[PET-OMat-S (machine-learned potential)] TaNi (P21/m) (remark: without LO-TO splitting): highest Γ-point phonon frequency = 228 cm⁻¹